{"compound": "Pd2Si", "space_group": "No. 189", "system": "manganese replacing palladium (Mn_Pd), most stable of the symmetry-inequivalent sites, chemical-potential limits from the pure elements or the onset of spontaneous vacancies, other compounds neglected", "method": "PBEsol on r2SCAN geometries", "remark": "not checked against measurements", "solution energy of Mn under Pd-rich conditions, relative to bulk Mn [eV]": 1.15, "solution energy of Mn under Si-rich conditions, relative to bulk Mn [eV]": 0.00}